Task: estimate the DFT-r2SCAN result for Si replacing Co at the Σ5 (310) symmetric tilt boundary about [001] in fluorite-structured CoSi2 (in place of an cobalt atom 0.2 Å from the boundary plane, one antisite atom per 0.89 nm²) (remark: not checked against measurements).
Answer: E_seg vs. substitutional solute in bulk CoSi2 (E_seg < 0: segregation favored) -1.24 eV